Q³ α-cristobalite SiO<sub>2</sub>(101) surface (4.9 SiOH nm⁻²), band of the symmetric N-C stretch of CH3 bonded to N (mixed with the rock of CH3 bonded to N; 2 modes per cell) at the reacting site after the step O-H* + HfCp(NMe2)3 → O-Hf(C5H5)(NMe2)2* + HNMe2, supercell cross-section 1.6 nm²
functional: PBEsol
remark: such values missed their lab check in r2SCAN+rVV10; the product may have lower forms
intensity-weighted band centre (harmonic): 938 cm-1